monoclinic HfO2(-111) hydroxylated to 2.3 bridged and 2.3 terminal OH groups/nm², N atom (in C10H24MoN3; bonded to C and Mo, and to Hf of the surface) of the adsorbed product of the step O-H* + Mo(NtBu)2(NMe2)2 → O-Mo(NtBu)2(NMe2)* + HNMe2, coverage 0.76 per nm² / HSE06 ΔSCF on r²SCAN+rVV10 geometries (remark: not checked against measurements; the product may have lower forms) / core-level N 1s binding-energy shift (relative to N bonded to C and Mo in gaseous Mo(NtBu)2(NMe2)2): -0.15 eV
beta-trisilicon tetranitride, C substitutional on Si paired with a C substitutional on Si, charge -2, atom: N with 2 C at 1.45 Å and 1 Si at 1.79 Å, 1.5 Å from the defect / PBEsol ΔSCF on r²SCAN geometries (remark: such values missed their lab check) / core-level N 1s binding-energy shift (relative to the same site in the perfect crystal): -0.11 eV / core-level N 1s binding-energy shift (relative to the mean over N's sites in the perfect crystal): -0.01 eV